Computed values

antipolar orthorhombic (Pbca) ZrO2 with Ce on 12.5% of the cation sites, clamped to the polar phase's (111) plane at +2% biaxial strain, in its own lowest orientation, one quasi-random Zr28Ce4O64 cell / LDA (remark: not checked against measurements) / energy relative to the polar Pca21 film: 5.4 meV per formula unit